Simulation summary

crystal  symmetry  system  theory  surface energy [J/m^2]
tungstenite (WS2)  P63/mmc  (0001) slab, S-terminated, with W beneath  r²SCAN+rVV10  0.18
Ca2ScMoO6 (10-1) surface  P21/c  O-terminated, with O and O beneath  r²SCAN+U  1.30